Computed values

[r²SCAN] B14Se5 (#8): least direct gap in r2SCAN, from whose bands the model starts = 2.46 eV
[r²SCAN] elpasolite K2LiScF6 (Fm-3m): least direct gap in r2SCAN, from whose bands the model starts = 7.69 eV